PBEsol + Landauer transport predicts that the bcc W(110) / about 5 Å of melt-quenched TaN / bcc W(110) junction (the lowest in energy of 3 small samples, listed from the bottom up, close-packed rows parallel) (remark: the same calculation in r2SCAN missed its lab check on sharp joins of pure metals; a learned potential made the glass; the film has reacted with the leads) has a specific resistance of 3.35 fΩ m², a mean electron reflection probability of 74.9 % and a Landauer conductance per area of 0.2235 ×10¹⁵ S/m².